DFT results

formula & case & method & remark & net Bader charge on the adsorbate [e] & work function change on adsorption [eV] & highest harmonic wavenumber of the adsorbate [cm-1] \\
\hline
CH2CHCH adsorbed on Al/Rh-terminated RhAl(110) precovered with 5.9 Al(CH3) per nm² & 1.01 nm² cell & rev-vdW-DF2 & the layer rearranges into a higher form than its reference, and a lower one may exist; an adsorbed state may be short-lived & -0.28 & -0.14 & 3122 \\